Simulation summary

Formula, Symmetry, Theory, Result
TaNi15Zn4, "P4/mmm, #123", DFT-r2SCAN, magnetic moment on the tantalum atom -0.05 μB
Sr2MnNpS6, "P2_1/c, #14", DFT-r2SCAN, magnetic moment on the manganese atom 3.89 μB; magnetic moment on the neptunium atom 2.27 μB
SrIn(BO3)2, "R-3, #148", DFT-r2SCAN, magnetic moment on the oxygen atom 0.11 μB
Rb2KCdF6, "P2_1/c, #14", DFT-r2SCAN, magnetic moment on the cadmium atom 0.20 μB